We ran r²SCAN on VMn2Zn (P4/mmm) and found that its nearest neighbours (V–Mn) is 2.63 Å and its nearest neighbours (Mn–Zn) is 2.65 Å.